First-principles data

| Formula | System | Method | Remark | Log10 of the zero-point-corrected reverse rate per second (at 125 °C) | Log10 of the zero-point-corrected reverse rate per second (at 400 °C) |
|---|---|---|---|---|---|
| a Si dangling bond (backed by one Ge, one O and one Si) near the interface of HfO2/SiO2 on Si0.75Ge0.25(001) strained to Si | 0.6 Å into the Si0.75Ge0.25 from interface 1, the upper (001) face of Si0.75Ge0.25 against SiO2, total charge 0, reaction: Si• + H2S → Si-SH + H | LC-ωPBE + transition-state theory with a kT/h prefactor | one path at one site in one model; the released atom ends up bonded, not free; an end point may not be fully relaxed; more than one step, with one saddle converged; the path dips below its end; not checked against measurements | 7.3 | 9.8 |
| missing O atom near the interface of amorphous HfO2 with amorphous InGaZnO4 | 1.9 Å into the amorphous HfO2 from interface 1, total charge +2, reaction: H in the O vacancy + H on a nearby anion → the vacancy + H2 | HSE06 + transition-state theory with a kT/h prefactor | one path at one site in one model; not checked against measurements | 8.0 | 10.2 |
| As_2O≡Ga• near Al2O3 on cation-terminated In0.5Ga0.5As(001) | 0.5 Å into the In0.5Ga0.5As from interface 2, the lower cation-terminated (001) face of In0.5Ga0.5As against Al2O3, total charge 0, reaction: Ga-H + HF → Ga-F + H2 | r2SCAN + transition-state theory with a kT/h prefactor | one path at one site in one model; not checked against measurements | 2.3 | 6.9 |
| normally bonded Si-Si pair near the interface between SiO2 and the (001) face of Si0.75Ge0.25 constrained to the Si in-plane lattice parameter | 1.6 Å into the Si0.75Ge0.25 from interface 1, total charge 0, reaction: Si-Si + H2 → Si-H + H-Si | HISS + transition-state theory with a kT/h prefactor | one path at one site in one model; not checked against measurements | -9.9 | -0.3 |
| Si dangling bond (three C back bonds) near the interface of SiO2 with the polar faces of 4H-SiC | 0.8 Å into the 4H-SiC from interface 1, the Si face, (0001), of 4H-SiC against SiO2, total charge 0, reaction: Si-H → bare Si + H in a nearby bond | HSE06 + transition-state theory with a kT/h prefactor | one path at one site in one model; the bonds that change differ from those named; an end point may not be fully relaxed; the path dips below its end; a lower spin state wasn't relaxed; this method missed its lab check | -10.9 | -0.9 |
| ordinary oxygen site in the vicinity of the interface of amorphous Al2O3 on amorphous InGaZnO4 | 2.4 Å into the amorphous InGaZnO4 from interface 1, total charge +1, reaction: O-H → H on another O, sought towards the channel's middle | HISS + transition-state theory with a kT/h prefactor | one path at one site in one model; may include a change elsewhere in the stack; the products have a lower arrangement; not checked against measurements | 9.1 | 10.9 |
| normally bonded Si-Si pair near the interface between SiO2 and the (001) face of Si0.5Ge0.5 constrained to the Si in-plane lattice parameter | 1.6 Å into the Si0.5Ge0.5 from interface 1, total charge 0, reaction: Si-Si + H2 → Si-H + H-Si | r2SCAN + transition-state theory with a kT/h prefactor | one path at one site in one model; not checked against measurements | -5.5 | 2.3 |
| a Si dangling bond (backed by three O) near the interface of SiO2 on Si(001) (model 2) | 2.6 Å into the amorphous SiO2 from interface 1, total charge 0, reaction: Si-H + H2O → Si-OH + H2 | HISS + transition-state theory with a kT/h prefactor | one path at one site in one model; the products have a lower arrangement; not checked against measurements | -22.2 | -7.6 |
| a Ga dangling bond (backed by two As and one O) near the interface of Al2O3 on Ga-terminated GaAs(001) | 0.5 Å into the GaAs from interface 2, the lower cation-terminated (001) face of GaAs against Al2O3, total charge 0, reaction: Ga• + H2O → Ga-OH + H | HISS + transition-state theory with a kT/h prefactor | one path at one site in one model; the released atom ends up bonded, not free; the products have a lower arrangement; not checked against measurements | 4.2 | 8.0 |
| missing O atom near the interface of amorphous Al2O3 with amorphous InGa3Zn2O8 | 1.7 Å into the amorphous InGa3Zn2O8 from interface 2, total charge +1, reaction: H in the O vacancy → the vacancy + H on a nearby anion | HISS + transition-state theory with a kT/h prefactor | one path at one site in one model; an end point may not be fully relaxed; the path dips below its end; not checked against measurements | -5.5 | 2.2 |
| missing O atom near the interface of amorphous Al2O3 with amorphous In3GaZn2O8 | 5.2 Å into the amorphous Al2O3 from interface 1, total charge +2, reaction: H in the O vacancy + H on a nearby anion → the vacancy + H2 | HISS + transition-state theory with a kT/h prefactor | one path at one site in one model; an end point may not be fully relaxed; may include a change elsewhere in the stack; not checked against measurements | -2.8 | 3.9 |
| unsaturated bond on a Ga atom bonded to three N atoms, close to the interface of Al2O3 on Al0.25Ga0.75N(0001) | 0.9 Å into the Al0.25Ga0.75N from interface 1, the Ga face, (0001), of Al0.25Ga0.75N against Al2O3, total charge 0, reaction: Ga• + HCl → Ga-Cl + H | r2SCAN + transition-state theory with a kT/h prefactor | one path at one site in one model; the released atom ends up bonded, not free; not checked against measurements | 4.0 | 7.9 |